Calculated properties

the reactant complex of the gas-phase oxidative addition Mo(CH2CHCHCH2)2 + CH3CH2I → Mo(CH2CHCHCH2)2(C2H5)I, triplet
functional: ωB97X-D3(BJ)
S − ΣS(free reactants) at 298 K, 1 bar: -168.2 J/(mol K)
Σq_Hirshfeld (atoms of reactant 1): -0.23 e
net unpaired spin population on the atoms from the first reactant: 1.91

product complex of the gas-phase abstraction Ni(tmeda)Cl2 + Cl → Ni(CH3N(CH2)CH2CH2N(CH3)CH3)Cl2 + HCl, doublet; tmeda: tetramethylethylenediamine
functional: ωB97X-D3(BJ)
remark: spin-contaminated
S − ΣS(free reactants) at 298 K, 1 bar: -111.4 J/(mol K)
Σq_Hirshfeld (atoms of reactant 1): 0.18 e
net unpaired spin population on the atoms from the first reactant: 1.00